Calculated properties

With hybrid DFT (HSE06), we obtain for a defect pair of O-site N and Si-site B in zircon-type HfSiO4 (charge -1, spin 1/2, about Cs symmetry, nucleus: O with 1 Si at 1.62 Å and 2 Hf at 2.11 to 2.25 Å, 2.88 Å from the atom with the most spin, mean of 2 alike) (remark: the sign means little, as η is near 1) a ¹⁷O nuclear quadrupole coupling e²Qq/h of 2.54 MHz and an EFG asymmetry parameter η of 0.97. With DFT (r2SCAN), we obtain for the 16 O atoms (those within 4 Å of the defect) at an O vacancy with one H 2.1 Å away (charge -1; as H on metal; the missing O was bonded to 3 Ga; the metals nearest to the vacant site are Ga at 1.5 Å, Ga at 1.7 Å, Ga at 2.5 Å, Ga at 3.5 Å and Zn at 3.5 Å) in a-GaZnO (Ga:Zn = 5:1) (remark: not checked against measurements; a learned potential made the glass; metals trap two of the electrons; without the cell's charged background, about 0.2 eV higher per unit of positive charge) a mean O 1s binding energy shift in the initial-state approximation, relative to the same atoms without the defect of -0.27 eV. Calculations on CF3C(O)O(ads) on Ir(100) with optB88-vdW//rev-vdW-DF2 (remark: the same calculation in rev-vdW-DF2 missed its lab check) yield an E_f (vs. H2O(g), CH4(g), HF(g), H2(g)) of 3.42 eV. Calculations on a shorted metal/ferroelectric/metal capacitor with a tetragonal BaTiO3 (001) film (space group P4mm) between a SrO-ended SrRuO3(001) bottom contact and an Au(001) top contact (film of 17 cation planes, TiO2-terminated on both sides, cubic SrRuO3 perovskite and fcc gold adopting the film's in-plane lattice, abrupt single-domain model, polarized away from the top interface, planes counted from the interface P points away from) with r2SCAN+rVV10 (remark: not checked against measurements) yield a layer-resolved out-of-plane cation–anion polar shift (cation layer 7) of 0.14 angstrom, a layer-resolved out-of-plane cation–anion polar shift (cation layer 8) of 0.12 angstrom, a layer-resolved out-of-plane cation–anion polar shift (cation layer 9) of 0.14 angstrom, a layer-resolved out-of-plane cation–anion polar shift (cation layer 10) of 0.12 angstrom, a layer-resolved out-of-plane cation–anion polar shift (cation layer 11) of 0.14 angstrom and a layer-resolved out-of-plane cation–anion polar shift (cation layer 12) of 0.12 angstrom. Calculations on a surface O atom (bonded to 4 Hf; 2.7 Å below the adsorbate-free surface's top heavy atom) beside reacted XeF2 (split into Xe (on Hf) and 2 × F (on Hf)) on HfO2(001) (monoclinic, clean surface) (adsorbate coverage of 0.95 per nm²) with r2SCAN+rVV10 (remark: the surface is metastable, as it has a lower form; other products may be lower) yield a d_min(O–Hf) of 2.07 angstrom and a maximum O–Hf bond length of 2.42 angstrom. With ωB97M-V/SMD//B3LYP-D4, we obtain for Si–N bond cleavage by HF2⁻ at SiF2-NH in the SiF2NH(SiH2NH)3 ring (silicon nitride cluster model) in aqueous solution (3 additional explicit H₂O, etchant at 1 mol L⁻¹, associative reaction path) (remark: this method missed its lab check; ωB97M-V's Si-N barriers are far below those from measured etch rates) a gas-phase ΔE_el part of the activation Gibbs energy at 25 °C of -93.2 kJ mol⁻¹, a continuum solvation correction ΔΔG_solv to the free-energy barrier at 25 °C of 58.5 kJ mol⁻¹, a contribution of the zero-point energy change to the free energy of activation at 25 °C of 10.2 kJ mol⁻¹, a thermal enthalpy part of the Gibbs energy barrier at 25 °C of 2.1 kJ mol⁻¹ and a −TΔ‡S (25 °C) of 50.8 kJ mol⁻¹. Calculations on the reaction 5 ScCp3(g) + 3 SiCl4(g) + 27/2 H2(g) → Sc5Si3(s) + 15 CpH(g) + 12 HCl(g) with optB88-vdW//rev-vdW-DF2 (remark: this method missed its lab check, putting depositions too far uphill) yield a ΔE_elec of reaction of 20.14 eV, a reaction free energy at 200 °C with each gas at 1 bar of 14.83 eV, a reaction free energy at 300 °C with each gas at 1 bar of 13.59 eV and a reaction free energy at 400 °C with each gas at 1 bar of 12.42 eV. With r2SCAN with half a core hole, we obtain for the mean spectrum of 8 random O atoms in a-InGaO (In:Ga = 2:1) (non-defective cell, melt-quench realization 7, spectrum broadened by 1 eV, photon energies calibrated using the experimental ZnO peak) (remark: such values missed their lab check; a learned potential made the glass) an oxygen K-edge XAS onset (0.25 Mb cross-section threshold) of 531.72 eV, a centroid energy of the O K-edge absorption spectrum between 528 and 548 eV of 538.61 eV, an energy position of peak 1 of 2 in the O K-edge X-ray absorption near-edge structure of 533.8 eV and an O K-edge photoabsorption peak location (no. 2 of 2) of 538.4 eV.